Calculated properties

Calculations on Ca₃NiTiO₆ (R3̄c) with r2SCAN+U yield a J_s of 0.18 T.